At the HSEsol level, a complex of yttrium at the zirconium position and tantalum at the zirconium position in monoclinic ZrO2 (ground-state configuration in each charge state) (remark: its two charges lie on unlike sites or axes; not checked against measurements) shows a trap level Et − Ev (0/-) of 4.82 eV, a dε(0/-1)/dP, referenced to the VBM of 21 meV/GPa and a ∂(E_CBM − ε(0/-1))/∂P of -14 meV/GPa.

At the HSE06 ΔSCF on r2SCAN+rVV10 geometries level, a surface Hf atom (bonded to 6 O, and to F of the adsorbate; 1.6 Å below the adsorbate-free surface's top heavy atom) beside intact adsorbed CF2 on hydroxylated monoclinic HfO2(-111) surface (2.3 terminal OH/nm², 2.3 bridging OH/nm²) (surface coverage 0.76 nm⁻²) (remark: its lab check passed, but had no case like this; its calibration, in a metal, may not carry over; at best metastable, as a reacted form is lower; a bond of the surface opens; less sure for a transition metal in a compound) shows a Hf 4f7/2 core ionization energy (relative to the vacuum level of the surface with no adsorbate, calibrated using one experimental peak) of 21.73 eV.

According to PBEsol + Landauer transport, cobalt at the Σ3 (111) coherent twin boundary with a [1-10] tilt axis in fcc rhodium (substitutional at Rh site, 5.33 solute atoms/nm²) (remark: the same calculation in r2SCAN missed its lab check on pure metals' clean boundaries; what a magnetic solute adds depends strongly on the functional; may not be converged) has an excess specific resistance relative to the clean boundary of 0.15 fΩ m², an ASR (area-specific resistance) of 0.228 fΩ m², an average probability of electron reflection of 33.5 % and an areal Landauer conductance of 1.466 ×10¹⁵ S/m².

According to DD-PBE0 + transition-state theory with r2SCAN prefactors, H at an interstitial site in amorphous Ga-Zn oxide (Ga:Zn = 2:1 at. ratio) (number of atoms: 168, sample index: 1) (remark: a learned potential made the glass; the activation energy is too high, to judge by measurements) has a log10 of the frequency factor D0 for diffusion in cm²/s, charge +1, 100–400 °C of -0.4.